Calculations on K4PdP2S8 (P-1) with r2SCAN+SOC yield a σ/τ (undoped, best-conducting axis, 900 K) of 7.1e-05 ×10¹⁸ per Ω m s, a σ/τ (no doping, second principal direction, T = 900 K) of 4e-05 ×10¹⁸ per Ω m s and an undoped σ/τ along the least conducting axis at 900 K of 2.8e-05 ×10¹⁸ per Ω m s. Calculations on YP5 (yttrium pentaphosphide) (P21/m, no. 11) with HSE06+SOC yield a σ/τ (undoped, best-conducting axis, 600 K) of 0.0059 ×10¹⁸ per Ω m s, a σ/τ (undoped, best-conducting axis, 900 K) of 0.11 ×10¹⁸ per Ω m s, a σ/τ (no doping, second principal direction, T = 600 K) of 0.0039 ×10¹⁸ per Ω m s, a σ/τ (no doping, second principal direction, T = 900 K) of 0.067 ×10¹⁸ per Ω m s, an undoped σ/τ along the least conducting axis at 600 K of 0.0031 ×10¹⁸ per Ω m s and an undoped σ/τ along the least conducting axis at 900 K of 0.058 ×10¹⁸ per Ω m s. Calculations on Ir2S3 (iridium(III) sulfide) (Pbcn, no. 60) with r2SCAN+SOC (remark: The undoped crystal's own electrons and holes change the coefficient by 10 μV/K or more up to 10¹⁸ per cm³ at 900 K, and the second set's often at heavier doping and lower temperature too. Those values hang on the gap, and on giving electrons and holes the same relaxation time. r2SCAN usually makes a gap too narrow. HSE06 gives these bands a gap of 1.70 eV) yield an intrinsic a-axis conductivity per unit relaxation time (σ_a/τ) at T = 600 K of 0.00027 ×10¹⁸ per Ω m s, an intrinsic a-axis conductivity per unit relaxation time (σ_a/τ) at T = 900 K of 0.013 ×10¹⁸ per Ω m s, an undoped electrical conductivity over relaxation time along the b axis at 600 K of 0.00033 ×10¹⁸ per Ω m s, an undoped electrical conductivity over relaxation time along the b axis at 900 K of 0.018 ×10¹⁸ per Ω m s, an undoped conductivity σ along lattice vector c divided by scattering time τ at 600 K of 0.00070 ×10¹⁸ per Ω m s and an undoped conductivity σ along lattice vector c divided by scattering time τ at 900 K of 0.037 ×10¹⁸ per Ω m s. With r2SCAN+SOC, we obtain for 2H delafossite copper indium oxide (remark: The undoped crystal's own electrons and holes change the coefficient by 10 μV/K or more up to 10¹⁹ per cm³ at 600 K and up to 10²⁰ at 900 K, and the second set's often at heavier doping and lower temperature too. Those values, of which some even have their sign reversed, hang on the gap, and on giving electrons and holes the same relaxation time. r2SCAN usually makes a gap too narrow. HSE06 gives these bands a gap of 1.68 eV) an intrinsic a-axis conductivity per unit relaxation time (σ_a/τ) at T = 600 K of 0.028 ×10¹⁸ per Ω m s, an intrinsic a-axis conductivity per unit relaxation time (σ_a/τ) at T = 900 K of 0.39 ×10¹⁸ per Ω m s, an undoped conductivity σ along lattice vector c divided by scattering time τ at 600 K of 0.020 ×10¹⁸ per Ω m s and an undoped conductivity σ along lattice vector c divided by scattering time τ at 900 K of 0.29 ×10¹⁸ per Ω m s.